First-principles data

crystal	theory	remark	base-10 logarithm of the equilibrium solubility in cm⁻³
diamond (C), doped with 10^19.6 cm⁻³ Be, grown at 1100 °C	VASP (PBEsol)	an upper limit	10.00